Calculated properties

Task: estimate the r2SCAN+rVV10 result for ZrWMoO7 in Cm.
Answer: density ρ 5.89 g/cc, energy relative to competing phases 146 meV atom⁻¹, E_coh 6.61 eV per atom and D(E_F) 0.14 per eV per atom

Q: What does r2SCAN give for As5Ba2La2Nb in No. 11?
A: The atomic volume is 31.4 Å3/atom.